Calculated properties

tricarbonyl(2,3-dimethylbutadiene)ruthenium adsorbed on bare TiN(100), adsorbed without dissociation, 0.86/nm² / vdW-DF2 / shortest bond from adsorbate O to surface Ti 2.22 Å
elementary step MoO2(NH3)Cl2* → MoO2Cl2* + NH3* on the Mo/N termination of β-Mo2N(001) / optB88-vdW//rev-vdW-DF2 (remark: this method puts whole depositions too far uphill; the program warned about an electronic state) / reaction energy (each species adsorbed separately) -0.16 eV
gas-phase dissociation BBr3(PMe3) → BBr2(PMe3) + Br / ωB97M-V//ωB97X-D3(BJ) (remark: not checked against measurements) / bond dissociation energy at 0 K 3.91 eV
gaseous Mn(CO), name: carbonylmanganese / ωB97M-V//ωB97X-D3(BJ) / adiabatic ionization energy 7.12 eV
polar orthorhombic (space group No. 29) ZrO2 with Ge on 6.25% of cation sites and uncompensated V_O on 3.12% of the O sublattice, stress-free, single Zr30Ge2O62 special quasirandom structure, collective polarization reversal through the Pbcm intermediate with oxygen crossing the cation planes / DFT-r2SCAN (remark: not checked against measurements) / switching barrier 133.9 meV per formula unit / energy of the reversed state relative to the start, with the dopants left in place -1.3 meV per formula unit / spontaneous polarization (half the charge switched along c) 73.5 μC/cm²
gaseous Zr(NH2)3, name: triamidozirconium / B2GP-PLYP-D3(BJ)//ωB97X-D3(BJ) (remark: not checked against measurements) / vertical ionization energy 5.77 eV / adiabatic ionization energy 5.74 eV / adiabatic electron affinity 0.20 eV / anion vertical detachment energy 0.37 eV
amorphous InGaZnO_x (In/Ga/Zn molar ratio 5/1/3), O atom (bonded to 1 In, 2 Ga and 1 Zn; 2.84 Å from the defect) at an O vacancy holding one H (charge -1; as H on metal; the missing O was bonded to 1 Ga and 2 Zn; nearest metals Zn at 2.0 Å, Zn at 2.0 Å, Ga at 2.1 Å, In at 2.6 Å and Ga at 3.3 Å) / DFT-r2SCAN (remark: not checked against measurements; a learned potential made the glass; metals trap two of the electrons, and in HSE06 such forms are almost never as stable as charge +1; without the cell's charged background, about 0.2 eV higher per unit of positive charge; with the core hole its sign may differ) / initial-state O 1s binding-energy shift (relative to its element's mean in the defect-free film) 0.98 eV / initial-state O 1s binding-energy shift (relative to the same atom without the defect) -0.10 eV
V_O defect in amorphous In-Ga-Zn oxide, In/Ga/Zn = 1/3/6, N = 154 atoms, sample 6 / HSE06 (relaxed in HSE06) (remark: a learned potential made the glass; not checked against measurements; corrected for the glass's own relaxation) / long-range migration barrier from the deepest site (charge +2) 1.33 eV
amorphous In-Ga-Zn oxide (In:Ga:Zn = 1:4:1), O atom (bonded to 2 In, 1 Ga and 1 Zn; 3.52 Å from the defect) at interstitial H (charge +1; as a hydroxyl; nearest metals In at 2.5 Å, In at 2.7 Å, Ga at 3.0 Å, In at 3.2 Å and In at 3.3 Å) / LAK on r2SCAN geometries (remark: such values missed their lab check; a learned potential made the glass) / quadrupole coupling C_Q of ¹⁷O -3.39 MHz
clean copper (111) surface, reaction [C4H9O3P]H* + Ru(EtCp)2 → [C4H9O3P]Ru(EtCp)* + EtCpH (Ru(EtCp)2 = bis(ethylcyclopentadienyl)ruthenium) at a full inhibitor layer of butylphosphonic acid (bound by BuPO3H2 → PC4H10O3* + ½ H2; 5.4 per nm²), at a gas pressure of 10 Pa, in a 1.48 nm² simulation cell / transition-state theory on r2SCAN+rVV10 (remark: not checked against measurements; from a constrained structure, not a true saddle; the final products' energy is unknown; with estimated vibrations) / log10 of the net rate per site in s⁻¹, ignoring competing reactions (150 °C) -75.7 / log10 of the net rate per site in s⁻¹, ignoring competing reactions (250 °C) -61.3 / log10 of the net rate per site in s⁻¹, ignoring competing reactions (350 °C) -51.5
a-InGaZnO4 obtained at a quenching rate of 3 K ps⁻¹, In atom (neighbours O at 2.07, 2.16, 2.20 and 2.59 Å; nearest metal Zn at 3.30 Å; 2.13 Å from the defect) with the most spin in its sphere at an O vacancy holding two H (charge +1; as H2; the missing O was bonded to 1 In, 1 Ga and 1 Zn; nearest metals In at 2.1 Å, Zn at 2.4 Å, Zn at 2.9 Å, Ga at 3.0 Å and Ga at 3.2 Å) / LAK on r2SCAN geometries (remark: not checked against measurements; a learned potential made the glass; it may ionize in a larger cell; the isotropic part lacks core polarization; this form is never the stable one in HSE06) / isotropic ¹¹⁵In hyperfine coupling 6608 MHz / principal ¹¹⁵In hyperfine value (smallest in size) 6517 MHz / principal ¹¹⁵In hyperfine value (middle in size) 6520 MHz / principal ¹¹⁵In hyperfine value (largest in size) 6786 MHz
w-AlN:Sc with Sc at 8.33% of cation sites, (0001) film under -1% biaxial strain, one quasirandom Al44Sc4N48 supercell, lowest of the unconstrained polarization-reversal paths found, 48 f.u. reversed / DFT-r2SCAN (remark: not checked against measurements) / switching barrier 81.9 meV per formula unit